Calculated properties

Zr3Ge3N8 (R3, #146), +1% (0001) biaxial strain
functional: PBEsol
mean electron effective mass: 2.00 m_e

Rb4HfSe4 (P-43m)
functional: PBEsol
mean electron effective mass: 0.37 m_e

ordered Hf0.5Zr0.5Cl4 (P2, #3), +3% (001) biaxial strain, out-of-plane dimension fixed
functional: PBE+D3(BJ)
remark: doubtful
mean electron effective mass: 6.67 m_e

ordered MoS1.25Se0.75 (Cm, #8), -3.6% (100) biaxial strain, out-of-plane dimension fixed
functional: PBE+D3(BJ)
remark: doubtful
mean electron effective mass: 0.43 m_e

perovskite SrBiO3, +4.5% (001) biaxial strain
functional: r2SCAN
mean electron effective mass: 0.37 m_e

wurtzite aluminum phosphide
functional: TASK
mean electron effective mass: 0.32 m_e

half-Heusler LiCdP
functional: PBEsol
mean electron effective mass: 0.07 m_e

indium gallium aluminum nitride In3Ga2AlN6 (Cm, #8), uniaxial strain ∥ [001]: +0.5%
functional: LDA
mean electron effective mass: 0.08 m_e

scandium bismuth iron oxide ScBi2FeO6 (R3, #146), +2% (0001) biaxial strain
functional: PBE
remark: doubtful
mean electron effective mass: 3.67 m_e

WMoTe4 (P-3m1), +1.6% biaxial strain in the (0001) plane
functional: PBEsol
remark: doubtful
mean electron effective mass: 0.78 m_e

CsSrBr3 (cesium strontium bromide) (Cm, #8)
functional: LDA
mean electron effective mass: 0.33 m_e

ordered In0.5Ga0.375Al0.125N (P-4, #81), +3% (001) biaxial strain, out-of-plane dimension fixed
functional: PBEsol
mean electron effective mass: 0.05 m_e

Li6MgF8 (Fm-3m), -1% biaxial strain in the (110) plane
functional: PBEsol+D3
mean electron effective mass: 0.73 m_e

scandium aluminum gallium nitride Sc4AlGaN6 (C2/m, #12), +1.6% (001) biaxial strain
functional: PBEsol
mean electron effective mass: 0.35 m_e

lead cadmium selenide PbCdSe2 (P3m1, #156)
functional: PBE
mean electron effective mass: 0.36 m_e

barium lanthanum niobium oxide Ba2LaNbO6 (C2/m, #12)
functional: LDA
mean electron effective mass: 0.77 m_e

Sn3Se2O4 (C2)
functional: LDA
mean electron effective mass: 0.25 m_e

Mg3GeZn2O6 (P3m1, #156)
functional: PBEsol
mean electron effective mass: 1.00 m_e

GeSiN2O (P2_1, #4), +2.4% (001) biaxial strain
functional: LDA
mean electron effective mass: 0.42 m_e

lithium hafnium oxide Li8HfO6 (R-3, #148)
functional: PBE
remark: doubtful
mean electron effective mass: 1.57 m_e

lanthanum lutetium indium oxide La2LuInO6 (R3, #146)
functional: PBE
mean electron effective mass: 0.47 m_e

magnesium cadmium calcium sulfide Mg2CdCaS4 (Cm, #8)
functional: SCAN
mean electron effective mass: 0.28 m_e

ordered YSc0.5In0.5N2 (I-4m2, #119), +3% (001) biaxial strain
functional: PW91
mean electron effective mass: 0.36 m_e

Pb3CdSSe3 (R3m, #160)
functional: PBEsol
mean electron effective mass: 0.12 m_e

MnBiSbTe4, freestanding sheet, biaxial in-plane strain ε = +3.6%
functional: r2SCAN+rVV10
mean electron effective mass: 0.11 m_e

TiSiO4 (Fmmm)
functional: PBE
remark: doubtful
mean electron effective mass: 1.36 m_e

ordered Hf0.75Zr0.25O2 (Pmm2, #25)
functional: PBEsol
remark: doubtful: the result may have an error that comes from the set-up or the analysis
mean electron effective mass: 0.95 m_e

yttrium aluminum nitride YAlN2 (P-6m2, #187)
functional: LAK
mean electron effective mass: 0.18 m_e

orthorhombic tridymite (silica) (C222_1, #20)
functional: PBE
mean electron effective mass: 0.55 m_e
measured: SiO2 (amorphous): electron mass 0.5 m_e (film, tunnelling effective mass, thermally grown thin oxide, Fowler-Nordheim tunnelling)

WN2 (Fd-3m), +4.5% uniaxial strain along [001], other dimensions held
functional: PBEsol
mean electron effective mass: 0.13 m_e

strontium titanium tin oxide Sr2TiSnO6 (I4/m, #87), -1.5% (100) biaxial strain
functional: PBEsol
remark: doubtful
mean electron effective mass: 0.68 m_e

GaBO2Se (Ima2)
functional: PBE+D3(BJ)
mean electron effective mass: 0.36 m_e